At the SevenNet-l3i5 (machine-learned potential) level, Sc3HfAl2Rh6 in Immm shows a bulk modulus of 168 GPa.

According to evGW@r2SCAN, InScSe₂ in No. 194 ((0001) in-plane biaxial strain of +1%) has a calculated smallest direct gap of 2.545 eV.

At the PET-MAD-S 1.6 (machine-learned potential) level, AuSr₂P in No. 160 shows an elastic Debye temperature of 188.1 K.

At the GGA-PBEsol level, Ag₃CuNa₂Cl₆ in No. 5 ((100) in-plane biaxial strain of -3.6%) (remark: doubtful) shows a lattice constant a of 13.36 Å, a shortest distance from Na to its first shell of neighbours of 2.640 Å and a strain normal to the (100) plane of 5.739 %.

According to GGA-PBEsol, Rh₅Ta in No. 189 has an energy of formation of -0.36 eV/atom.

According to GAM, ZrTaC in No. 157 has a volume of 15.1 Å³/atom.

According to r2SCAN+SOC, Ta3Nb2Au in P4/mmm has an energy of formation of -0.05 eV/atom.

At the GGA-PBEsol level, CoSrO₆Br in No. 149 (uniaxial [0001] strain of -0.5%) shows a volume of 12.4 Å³/atom.